Within r²SCAN+rVV10, a surface Ta atom (bonded to 10 Ta, and to 2 O of the adsorbate; 0.1 Å above the adsorbate-free surface's top heavy atom) beside intact adsorbed acetic acid on bare Ta(110) (coverage 0.81 per nm²) (remark: at best metastable, as a reacted form is lower) is found to have a shortest bond length Ta-Ta of 2.81 Å, a longest bond length Ta-Ta of 3.39 Å, a shortest bond length Ta-O (to the adsorbate) of 2.21 Å and a longest bond length Ta-O (to the adsorbate) of 2.42 Å.